Sc4GaGeC2(11-20) (P-6m2), 8.2 Å film
functional: HISS
remark: doubtful
average DOS within approximately ±0.2 eV of the Fermi level: 0.185 states/eV per atom